First-principles data

crystal; case; method; remark; change in adsorption energy from the clean surface (positive if weaker) [eV]
HI adsorbed on Mo(110) precovered with 1.7 PhEt per nm²; 1.75 nm² cell, PhEt: ethylbenzene; r²SCAN+rVV10//rev-vdW-DF2; "the same calculation in rev-vdW-DF2 missed its lab check on clean surfaces; an adsorbed state may be short-lived; the search may have missed a lower arrangement of the layer; the clean surface's cell may differ in width"; 0.07